Relaxed structures from a DFT study of interstitial H near the interface of SiO2 on 4H-SiC(1-100)

They can include metastable forms and reference structures, such as a clean host or a free molecule. Learned potentials proposed many of the starting structures, and made any amorphous part.

A periodic cell (C80H5O69Si112, charge -1), relaxed in r2SCAN:
266
Lattice="12.3112 0 0 0 10.0772 0 -0.1149 0.7693 25.09" pbc="T T T"
Si 7.597 5.159 0.2
Si 4.516 5.278 0.187
C 1.466 7.181 0.23
C 4.587 7.187 0.174
H 3.023 10.023 0.175
Si 10.712 5.154 0.311
Si 1.457 5.292 0.303
C 10.668 7.04 0.316
C 7.714 7.057 0.293
Si 6.075 2.687 1.147
Si 3.007 2.783 1.122
C 9.134 4.536 1.134
C 6.05 4.566 1.076
Si 3.033 7.758 1.123
Si 6.134 7.758 1.098
Si 12.228 7.754 1.135
Si 9.166 2.698 1.23
Si 12.272 2.658 1.153
C 12.271 4.543 1.161
C 3.011 4.675 1.188
Si 9.185 7.745 1.215
C 3.022 9.628 1.201
C 6.148 9.648 1.173
C 9.171 9.649 1.185
C 12.212 9.638 1.186
Si 1.474 0.192 2.034
Si 4.573 0.199 2.023
C 1.505 2.088 2.031
C 4.527 2.097 2.014
Si 7.647 0.185 2.092
Si 10.703 0.182 2.091
C 7.614 2.082 2.077
C 10.726 2.079 2.076
Si 3.022 5.249 2.947
Si 6.087 5.213 2.886
Si 9.162 5.211 2.913
Si 12.256 5.203 2.933
C 3.029 7.137 2.922
C 6.115 7.111 2.893
C 12.253 7.103 2.92
C 9.187 7.105 2.974
Si 1.491 2.707 3.813
Si 4.548 2.707 3.801
Si 7.632 2.704 3.831
Si 10.724 2.702 3.833
C 1.486 4.597 3.84
C 4.56 4.597 3.816
C 7.626 4.591 3.81
C 10.71 4.589 3.819
Si 1.483 7.745 3.809
Si 4.575 7.749 3.795
Si 7.643 7.731 3.823
Si 10.728 7.729 3.835
C 1.478 9.634 3.82
C 4.573 9.639 3.812
C 7.649 9.621 3.855
C 10.718 9.62 3.856
Si 3.025 0.182 4.697
Si 6.104 0.184 4.71
Si 9.186 0.179 4.734
Si 12.26 0.183 4.72
C 3.02 2.079 4.705
C 6.091 2.079 4.698
C 9.182 2.078 4.723
C 12.263 2.081 4.715
Si 1.484 5.226 5.612
Si 4.567 5.225 5.587
Si 7.642 5.224 5.588
Si 10.72 5.224 5.595
C 1.489 7.121 5.604
C 4.574 7.122 5.586
C 7.649 7.116 5.604
C 10.732 7.115 5.615
Si 3.022 2.704 6.474
Si 6.105 2.703 6.462
Si 9.192 2.705 6.493
Si 12.258 2.706 6.486
C 3.03 4.595 6.5
C 6.101 4.591 6.471
C 9.188 4.594 6.488
C 12.25 4.595 6.503
Si 3.036 7.741 6.483
Si 6.114 7.743 6.479
Si 9.192 7.742 6.494
Si 12.263 7.742 6.503
C 3.027 9.63 6.483
C 6.113 9.631 6.487
C 9.197 9.631 6.51
C 12.264 9.63 6.501
C 4.568 2.077 7.334
C 1.478 2.08 7.366
C 7.646 2.079 7.359
C 10.733 2.088 7.403
Si 1.488 10.262 7.378
Si 4.57 10.259 7.357
Si 7.655 10.262 7.374
Si 10.735 10.266 7.399
Si 6.107 5.224 8.238
Si 3.037 5.223 8.285
Si 9.195 5.228 8.266
Si 12.247 5.226 8.284
C 3.045 7.117 8.275
C 6.129 7.116 8.252
C 9.199 7.121 8.274
C 12.261 7.119 8.293
Si 1.472 2.698 9.135
Si 4.577 2.704 9.086
Si 7.649 2.707 9.126
C 7.642 4.595 9.103
Si 4.607 7.732 9.148
C 4.582 9.616 9.127
Si 10.738 2.713 9.192
C 1.474 4.589 9.158
C 4.593 4.594 9.173
C 10.714 4.605 9.217
Si 1.5 7.743 9.159
Si 7.662 7.748 9.155
Si 10.72 7.749 9.188
C 1.489 9.63 9.161
C 7.668 9.633 9.15
C 10.746 9.638 9.183
C 3.037 2.048 9.923
C 6.096 2.07 9.964
C 9.183 2.079 10.027
Si 3.047 10.228 10.015
Si 6.116 10.263 9.999
C -0.028 2.1 10.12
Si -0.032 10.272 10.094
Si 9.206 10.274 10.053
Si 7.637 5.235 10.85
Si 1.473 5.236 10.926
C 1.51 7.128 10.939
C 4.654 7.113 10.937
C 7.672 7.134 10.941
Si 4.637 5.219 10.987
Si 10.71 5.258 11.025
C 10.706 7.152 10.998
Si 3.026 2.699 11.622
Si 6.058 2.677 11.718
Si 9.2 2.685 11.8
C 3.023 4.589 11.753
C 9.113 4.562 11.778
Si 3.101 7.699 11.783
Si -0.036 7.767 11.816
Si 6.167 7.801 11.838
C 3.068 9.569 11.798
C 6.131 9.675 11.767
C 9.217 9.695 11.844
Si -0.023 2.755 11.942
C 6.198 4.55 11.864
C -0.055 4.652 11.94
Si 9.17 7.817 11.876
C -0.02 9.629 11.893
C 4.508 2.09 12.594
C 7.595 2.115 12.636
C 1.606 2.047 12.668
C 10.724 2.088 12.726
Si 1.57 10.217 12.71
Si 4.586 10.276 12.659
Si 7.643 10.326 12.679
Si 10.761 10.292 12.802
O 8.692 4.94 13.151
O 3.268 6.931 13.241
O 12.237 7.112 13.319
Si 7.148 4.448 13.531
Si 2.982 5.337 13.462
O 6.382 7.492 13.464
O 8.974 7.558 13.506
Si 0.072 5.515 13.627
H 10.652 2.477 13.752
O 7.299 2.833 13.889
O 2.125 2.523 13.966
Si 3.771 2.777 14.135
H 4.624 9.819 14.062
O 1.555 5.247 14.203
O 1.765 9.705 14.235
O 7.608 9.714 14.192
O 4.006 4.407 14.324
Si 7.658 8.083 14.341
O 10.853 9.829 14.371
O 11.37 5.118 14.815
O 6.654 5.128 14.871
O 4.241 2.081 15.486
Si 1.815 8.999 15.694
O 2.838 7.734 15.796
O 7.675 7.797 15.927
Si 11.226 9.394 15.897
O 0.286 8.525 15.968
O 11.06 3.086 16.402
Si 11.352 4.681 16.376
Si 6.149 5.172 16.407
O 5.127 6.426 16.477
O 10.014 8.592 16.558
O 11.508 0.601 16.821
O 2.329 10.107 16.77
Si 4.231 2.845 16.919
Si 4.047 7.542 16.887
O 5.517 3.793 16.966
O 2.98 3.861 17.05
O 0.478 4.923 17.123
O 10.159 5.432 17.137
O 4.676 9.053 17.097
Si 8.557 8.348 17.22
O 7.478 5.251 17.268
Si 11.721 2.039 17.449
O 0.969 2.413 17.674
Si 1.566 3.917 17.813
Si 3.637 10.158 17.753
O 4.205 1.592 17.942
O 7.899 9.693 17.867
Si 8.828 5.542 18.059
O 3.365 7.128 18.294
O 8.698 7.158 18.344
O 11.059 2.23 18.899
O 8.914 4.413 19.225
O 3.251 9.612 19.221
O 1.87 4.318 19.344
Si 8.091 10.228 19.434
Si 3.497 8.046 19.646
O 9.668 9.802 19.582
O 7.969 1.812 19.719
O 4.974 7.865 20.198
O 11.85 8.214 20.232
Si 8.599 3.238 20.344
O 6.998 9.39 20.293
Si 11.334 2.193 20.501
O 2.228 7.631 20.552
Si 10.791 9.393 20.682
Si 1.258 4.371 20.842
O 11.657 0.675 20.948
O 0.235 3.133 20.991
O 0.47 5.781 20.999
Si 0.706 7.39 21.036
O 9.957 2.775 21.106
O 6.783 6.45 21.185
Si 6.344 8.067 21.161
O 7.799 4.072 21.506
O 2.47 4.16 21.932
O 9.925 8.986 21.937
H 7.798 8.316 21.97
Si 7.744 5.579 22.164
O 9.142 6.414 22.351
O 0.607 7.915 22.556
O 5.498 8.304 22.556
Si 9.104 7.982 22.926
O 2.932 8.968 23.138
Si 2.744 4.511 23.486
Si 1.396 8.795 23.635
Si 4.484 8.906 23.608
O 7.262 5.439 23.741
O 0.756 10.31 23.689
O 4.949 10.485 23.747
O 4.089 5.417 23.77
O 7.629 0.915 23.857
O 10.477 0.889 23.888
O 1.449 5.415 23.897
H 10.661 5.463 24.006
O 10.425 8.13 24.013
O 7.846 8.281 24.025
Si 11.963 1.042 24.558
Si 6.154 1.105 24.558
Si 9.052 1.202 24.602
O 2.845 3.261 24.566
O -0.106 2.661 24.767
O 5.933 2.715 24.763
O 9.06 2.825 24.825

A periodic cell (C80H5O69Si112, net moment 1 μB), relaxed in r2SCAN:
266
Lattice="12.3112 0 0 0 10.0772 0 -0.1149 0.7693 25.09" pbc="T T T"
Si 7.609 5.19 0.221
Si 4.515 5.275 0.193
C 1.463 7.178 0.208
C 4.588 7.187 0.175
H 3.017 10.031 0.18
Si 1.458 5.288 0.3
C 10.718 7.02 0.333
Si 10.718 5.129 0.355
C 7.623 7.011 0.523
Si 3.005 2.784 1.119
C 9.134 4.534 1.144
C 6.053 4.564 1.058
Si 3.023 7.76 1.125
Si 9.175 7.761 1.15
Si 12.271 2.643 1.152
Si 6.069 2.69 1.153
Si 9.165 2.69 1.224
C 12.282 4.532 1.168
C 3.01 4.676 1.185
Si 12.252 7.749 1.173
Si 6.088 7.774 1.159
C 3.018 9.628 1.202
C 12.209 9.628 1.186
C 6.131 9.657 1.19
C 9.167 9.654 1.179
Si 1.472 0.19 2.041
Si 4.559 0.207 2.042
C 1.505 2.083 2.027
C 4.521 2.102 2.016
Si 7.643 0.189 2.099
Si 10.7 0.181 2.094
C 7.612 2.084 2.071
C 10.723 2.077 2.073
Si 6.084 5.219 2.891
Si 9.163 5.218 2.919
Si 12.264 5.199 2.946
C 3.025 7.139 2.921
C 6.086 7.119 2.935
C 9.2 7.116 2.938
C 12.268 7.1 2.938
Si 3.021 5.25 2.951
Si 1.491 2.706 3.816
Si 4.545 2.71 3.808
Si 7.632 2.708 3.831
Si 10.722 2.704 3.835
C 1.49 4.595 3.844
C 4.559 4.598 3.814
C 7.625 4.598 3.807
C 10.71 4.591 3.819
Si 1.488 7.747 3.826
Si 7.648 7.734 3.819
Si 10.729 7.732 3.835
Si 4.557 7.755 3.824
C 1.476 9.635 3.825
C 4.565 9.643 3.823
C 7.648 9.624 3.854
C 10.717 9.622 3.855
Si 3.02 0.187 4.71
Si 6.103 0.187 4.715
Si 9.185 0.182 4.738
Si 12.258 0.185 4.725
C 3.018 2.081 4.708
C 6.091 2.082 4.695
C 9.181 2.08 4.721
C 12.261 2.082 4.714
Si 1.486 5.226 5.62
Si 4.566 5.227 5.593
Si 7.642 5.227 5.591
Si 10.72 5.225 5.598
C 1.492 7.121 5.613
C 4.566 7.124 5.601
C 7.654 7.119 5.598
C 10.73 7.116 5.612
Si 3.021 2.706 6.479
Si 6.105 2.705 6.464
Si 9.191 2.706 6.495
Si 12.257 2.708 6.488
C 3.032 4.596 6.503
C 6.102 4.593 6.471
C 9.188 4.595 6.487
C 12.251 4.597 6.503
Si 3.033 7.743 6.5
Si 6.116 7.745 6.482
Si 9.193 7.744 6.497
Si 12.262 7.743 6.507
C 3.024 9.632 6.49
C 6.113 9.633 6.489
C 9.196 9.632 6.51
C 12.262 9.631 6.503
C 4.569 2.079 7.333
C 1.476 2.081 7.367
C 7.646 2.08 7.358
C 10.732 2.089 7.403
Si 1.486 10.264 7.384
Si 4.57 10.26 7.362
Si 7.655 10.263 7.378
Si 10.734 10.267 7.403
Si 6.108 5.225 8.24
Si 3.038 5.224 8.29
Si 9.195 5.229 8.267
Si 12.248 5.227 8.286
C 3.045 7.118 8.285
C 6.131 7.117 8.253
C 9.199 7.122 8.276
C 12.26 7.12 8.295
Si 1.472 2.699 9.136
Si 4.579 2.705 9.087
Si 7.65 2.707 9.127
C 7.643 4.595 9.103
C 4.583 9.617 9.131
Si 10.738 2.714 9.193
C 1.475 4.589 9.158
C 4.595 4.594 9.175
C 10.716 4.606 9.216
Si 1.499 7.745 9.164
Si 4.609 7.732 9.152
Si 7.664 7.748 9.161
Si 10.719 7.75 9.192
C 1.486 9.631 9.165
C 7.668 9.633 9.154
C 10.744 9.639 9.185
C 3.038 2.048 9.921
C 6.098 2.07 9.964
C 9.183 2.078 10.027
Si 3.047 10.228 10.016
Si 6.117 10.263 10.003
C -0.028 2.101 10.121
Si -0.035 10.274 10.096
Si 9.205 10.273 10.057
Si 7.641 5.235 10.849
Si 1.475 5.238 10.925
C 1.51 7.128 10.941
C 4.657 7.114 10.941
C 7.674 7.133 10.948
Si 4.641 5.22 10.988
Si 10.713 5.259 11.023
C 10.706 7.152 11.003
Si 3.027 2.7 11.617
Si 6.062 2.676 11.716
Si 9.203 2.684 11.798
C 3.026 4.589 11.752
C 9.118 4.56 11.774
Si 3.102 7.698 11.784
Si -0.035 7.77 11.817
Si 6.168 7.8 11.845
C 3.066 9.569 11.801
C 6.132 9.674 11.773
Si -0.022 2.758 11.941
C 6.203 4.55 11.865
C -0.051 4.654 11.937
Si 9.171 7.816 11.887
C -0.025 9.631 11.896
C 9.216 9.694 11.852
C 4.51 2.089 12.587
C 7.597 2.114 12.636
C 1.607 2.051 12.664
C 10.726 2.091 12.727
Si 1.566 10.223 12.701
Si 4.585 10.276 12.658
Si 7.642 10.326 12.685
Si 10.758 10.296 12.807
O 8.703 4.941 13.147
O 3.272 6.928 13.242
O 12.246 7.117 13.322
Si 7.162 4.445 13.523
Si 2.987 5.334 13.458
O 6.381 7.495 13.477
O 8.974 7.561 13.522
Si 0.082 5.519 13.617
H 10.651 2.484 13.751
O 7.306 2.833 13.89
O 2.129 2.522 13.964
Si 3.776 2.775 14.122
H 4.619 9.823 14.064
O 1.56 5.243 14.203
O 1.74 9.717 14.234
O 7.606 9.719 14.203
O 4.015 4.404 14.321
Si 7.657 8.088 14.352
O 10.837 9.843 14.387
O 11.373 5.127 14.803
O 6.694 5.126 14.875
O 4.249 2.071 15.472
Si 1.785 8.999 15.677
O 2.814 7.737 15.765
O 7.668 7.811 15.95
Si 11.21 9.405 15.907
O 0.262 8.521 15.972
O 11.085 3.074 16.366
Si 11.357 4.673 16.351
Si 6.147 5.169 16.387
O 5.127 6.429 16.418
O 9.992 8.631 16.599
Si 4.049 7.546 16.811
O 2.306 10.097 16.765
O 11.514 0.595 16.855
Si 4.229 2.846 16.893
O 5.512 3.797 16.959
O 2.977 3.862 17.01
O 4.67 9.057 17.049
O 0.47 4.922 17.125
O 10.143 5.398 17.11
O 7.443 5.269 17.302
Si 8.548 8.324 17.251
Si 11.734 2.05 17.436
O 0.98 2.414 17.684
Si 3.633 10.164 17.707
Si 1.576 3.922 17.792
O 4.196 1.594 17.925
Si 8.828 5.511 18.043
O 7.858 9.614 18.004
O 3.398 7.11 18.235
O 8.728 7.124 18.364
O 11.058 2.285 18.881
O 8.917 4.363 19.2
O 3.288 9.596 19.19
O 1.921 4.329 19.316
O 9.793 9.828 19.546
Si 8.197 10.189 19.516
Si 3.539 8.033 19.558
O 8.007 1.757 19.8
O 12.198 8.329 19.966
O 5.05 7.866 20.093
Si 8.637 3.223 20.351
Si 11.378 2.241 20.473
Si 11.058 9.401 20.47
O 2.424 7.544 20.588
O 7.264 9.297 20.558
Si 1.302 4.41 20.807
O 11.777 0.721 20.874
O 0.517 5.832 20.92
Si 0.855 7.418 20.938
O 0.253 3.199 20.972
O 9.995 2.772 21.12
Si 6.286 8.081 21.087
O 7.058 6.664 21.267
O 7.838 4.12 21.485
O 10.339 8.667 21.667
O 2.495 4.199 21.913
Si 7.911 5.603 22.171
O 9.4 6.291 22.267
O 0.677 7.972 22.437
O 5.633 8.346 22.573
Si 9.713 7.8 22.814
O 2.972 8.938 23.112
H 7.45 8.335 23.259
O 8.386 8.529 23.362
Si 2.749 4.527 23.479
Si 1.414 8.791 23.607
Si 4.505 8.905 23.625
O 7.394 5.546 23.717
O 0.771 10.305 23.677
O 4.957 10.479 23.742
O 4.094 5.439 23.761
O 10.468 0.828 23.875
O 7.605 0.909 23.882
O 1.448 5.426 23.884
O 10.792 8.044 24.006
H 10.654 5.437 24.051
Si 11.961 1.018 24.553
Si 6.138 1.117 24.585
Si 9.048 1.19 24.598
O 2.847 3.275 24.555
O 12.186 2.64 24.762
O 5.918 2.726 24.761
O 9.073 2.816 24.811

A periodic cell (C80H5O69Si112, charge +1), relaxed in HSE06:
266
Lattice="12.3112 0 0 0 10.0772 0 -0.1149 0.7693 25.09" pbc="T T T"
Si 7.642 5.154 0.178
Si 4.541 5.269 0.174
C 7.782 7.082 0.219
C 1.513 7.179 0.237
C 4.628 7.186 0.153
H 3.055 10.028 0.18
Si 1.501 5.288 0.318
Si 10.774 5.136 0.365
C 10.765 7.029 0.383
C 6.098 4.577 1.045
Si 6.125 2.686 1.146
Si 3.046 2.781 1.118
C 9.165 4.539 1.121
Si 3.073 7.758 1.136
Si 6.157 7.767 1.081
Si 0.007 2.645 1.163
Si 9.194 2.69 1.234
C 0.011 4.531 1.179
C 3.055 4.673 1.185
Si 0 7.757 1.191
Si 9.254 7.756 1.226
C 3.064 9.625 1.202
C 6.186 9.645 1.181
C 9.217 9.645 1.203
C 12.257 9.634 1.201
Si 4.603 0.201 2.039
C 1.55 2.082 2.028
C 4.574 2.098 1.993
Si 1.522 0.191 2.051
Si 7.684 0.187 2.114
Si 10.754 0.184 2.113
C 7.652 2.081 2.078
C 10.757 2.078 2.063
Si 6.128 5.208 2.88
Si 9.196 5.203 2.922
C -0.007 7.096 2.941
C 3.072 7.133 2.917
C 6.167 7.109 2.856
Si -0.008 5.196 2.954
Si 3.063 5.246 2.951
C 9.221 7.099 2.952
Si 1.532 2.702 3.815
Si 4.589 2.705 3.797
Si 7.669 2.701 3.84
Si 10.758 2.699 3.834
C 1.53 4.592 3.838
C 4.604 4.595 3.8
C 7.661 4.588 3.799
C 10.744 4.586 3.81
Si 1.531 7.742 3.828
Si 4.616 7.748 3.79
Si 7.679 7.731 3.823
Si 10.769 7.727 3.843
C 1.518 9.63 3.822
C 4.612 9.636 3.807
C 7.686 9.617 3.853
C 10.755 9.616 3.857
Si -0.011 0.18 4.726
Si 3.063 0.18 4.703
Si 6.139 0.183 4.715
Si 9.223 0.178 4.741
C -0.013 2.077 4.7
C 3.062 2.076 4.691
C 6.128 2.075 4.686
C 9.218 2.074 4.712
Si 1.521 5.222 5.616
Si 4.603 5.221 5.582
Si 7.674 5.221 5.588
Si 10.751 5.22 5.596
C 1.526 7.115 5.603
C 4.613 7.118 5.567
C 7.682 7.112 5.587
C 10.761 7.11 5.605
Si -0.021 2.702 6.479
Si 3.057 2.701 6.467
Si 6.137 2.699 6.458
Si 9.224 2.701 6.49
C -0.029 4.591 6.488
C 3.067 4.591 6.486
C 6.134 4.587 6.457
C 9.219 4.59 6.474
Si -0.016 7.737 6.501
Si 3.072 7.737 6.481
Si 6.147 7.74 6.473
Si 9.222 7.739 6.49
C -0.016 9.625 6.492
C 3.061 9.626 6.474
C 6.145 9.627 6.477
C 9.228 9.626 6.5
C 1.51 2.075 7.345
C 4.601 2.072 7.316
C 7.678 2.075 7.342
C 10.765 2.083 7.386
Si 1.521 10.258 7.372
Si 4.602 10.255 7.351
Si 7.686 10.259 7.368
Si 10.766 10.262 7.394
Si 6.135 5.22 8.228
C 6.157 7.111 8.235
Si -0.038 5.221 8.276
Si 3.066 5.218 8.276
Si 9.222 5.224 8.257
C -0.025 7.114 8.279
C 3.075 7.112 8.261
C 9.224 7.116 8.259
Si 1.499 2.693 9.117
Si 4.605 2.7 9.071
Si 7.677 2.703 9.113
C 1.501 4.583 9.137
C 7.669 4.59 9.083
Si 1.526 7.738 9.146
Si 4.634 7.727 9.135
Si 7.688 7.744 9.143
C 1.514 9.625 9.146
C 4.609 9.61 9.111
C 7.694 9.629 9.134
Si 10.765 2.709 9.178
C 4.62 4.589 9.155
C 10.74 4.6 9.2
Si 10.743 7.744 9.177
C 10.77 9.633 9.166
C 3.065 2.041 9.896
C 6.122 2.065 9.942
C 9.209 2.075 10.006
Si 3.073 10.222 9.999
Si 6.142 10.26 9.982
Si 9.23 10.27 10.037
C -0.002 2.093 10.094
Si -0.01 10.266 10.077
Si 7.66 5.23 10.831
Si 1.493 5.23 10.906
C 1.53 7.121 10.919
C 4.678 7.108 10.916
C 7.693 7.129 10.922
Si 4.66 5.215 10.968
Si 10.728 5.253 11.008
C 10.722 7.146 10.98
Si 3.047 2.694 11.593
Si 6.08 2.671 11.695
C 3.045 4.582 11.725
C 6.151 9.675 11.744
Si 9.221 2.682 11.778
C 6.219 4.544 11.836
C 9.13 4.56 11.768
Si 3.122 7.691 11.76
Si -0.019 7.758 11.796
Si 6.187 7.801 11.815
C 3.087 9.563 11.778
C 9.234 9.693 11.823
Si 0 2.748 11.911
C -0.035 4.644 11.912
Si 9.185 7.817 11.859
C -0.006 9.622 11.871
C 1.627 2.047 12.636
C 4.526 2.088 12.57
C 7.615 2.118 12.618
Si 4.604 10.276 12.633
C 10.748 2.084 12.697
Si 1.583 10.218 12.674
Si 7.66 10.33 12.654
Si 10.774 10.291 12.778
O 8.705 4.939 13.12
O 3.292 6.918 13.211
O 12.247 7.098 13.294
Si 2.997 5.329 13.43
O 6.395 7.5 13.441
Si 7.165 4.441 13.498
O 8.981 7.563 13.488
Si 0.091 5.504 13.599
H 10.679 2.475 13.721
O 2.133 2.522 13.915
O 7.325 2.831 13.854
H 4.644 9.825 14.038
Si 3.772 2.775 14.102
O 1.572 5.243 14.172
O 1.744 9.713 14.205
O 7.62 9.723 14.167
O 4.009 4.399 14.303
Si 7.666 8.097 14.311
O 10.834 9.837 14.354
O 6.644 5.116 14.833
O 11.399 5.093 14.794
O 4.204 2.083 15.469
O 2.802 7.741 15.739
Si 1.775 9.003 15.65
O 7.665 7.822 15.905
Si 11.198 9.42 15.879
O 0.249 8.537 15.951
O 11.038 3.099 16.437
Si 11.355 4.684 16.355
Si 6.118 5.159 16.354
O 5.089 6.41 16.446
O 9.968 8.683 16.594
O 2.302 10.1 16.734
O 11.516 0.62 16.799
Si 4.002 7.527 16.816
Si 4.215 2.838 16.899
O 5.5 3.787 16.941
O 2.971 3.849 17.095
O 0.467 4.927 17.127
O 10.148 5.446 17.092
O 4.642 9.022 17.08
O 7.44 5.265 17.228
Si 8.516 8.35 17.212
Si 11.709 2.041 17.455
O 0.943 2.425 17.715
Si 3.612 10.153 17.695
Si 1.546 3.925 17.826
O 4.207 1.568 17.911
O 7.783 9.631 17.949
Si 8.806 5.534 17.984
O 3.28 7.109 18.214
O 8.68 7.142 18.318
O 11.037 2.162 18.916
O 8.874 4.379 19.144
O 3.213 9.607 19.172
O 1.816 4.338 19.366
Si 3.346 8.033 19.537
Si 8.019 10.211 19.47
O 9.59 9.804 19.617
O 7.886 1.789 19.763
O 4.812 7.786 20.167
Si 8.555 3.251 20.285
O 11.715 8.182 20.34
Si 11.283 2.194 20.511
O 2.1 7.642 20.462
O 7.028 9.325 20.469
Si 10.703 9.406 20.703
Si 1.217 4.355 20.859
O 11.541 0.674 21.031
O 0.189 3.117 21.013
Si 6.114 8.084 21.05
O 9.896 2.803 21.08
O 0.413 5.761 21.05
Si 0.636 7.364 21.056
O 6.95 6.697 21.238
O 7.771 4.174 21.422
O 2.44 4.155 21.939
O 9.717 8.978 21.928
Si 7.778 5.631 22.137
O 9.236 6.403 22.359
O 5.543 8.373 22.539
O 0.626 7.911 22.57
Si 9.486 7.85 22.996
O 2.955 8.96 23.114
Si 2.752 4.51 23.485
Si 1.424 8.789 23.645
Si 4.486 8.921 23.614
O 7.314 5.498 23.696
O 0.785 10.3 23.693
O 4.104 5.42 23.753
H 7.788 9.296 23.754
O 4.986 10.488 23.752
O 7.674 0.742 23.906
O 10.511 0.862 23.915
O 1.472 5.422 23.91
O 8.004 8.304 23.865
H 10.712 5.513 24.036
O 10.636 8.12 24.069
Si 12.012 1.036 24.579
Si 6.166 1.101 24.596
Si 9.111 1.198 24.649
O 2.879 3.265 24.561
O 6.038 2.708 24.748
O -0.082 2.653 24.771
O 9.033 2.807 24.816
